Computed values

We ran r2SCAN+rVV10 on the (100) surface of Pb4SnSe5 in C2/m (6.2 Å film) and found that its E_vac − E_CBM is 3.92 eV.
When the ordered GaP0.5As0.5 (110) surface in Pca21, No. 29 (9.6-Å-thick slab) is calculated with HSE06, the E_vac − E_CBM is 4.02 eV.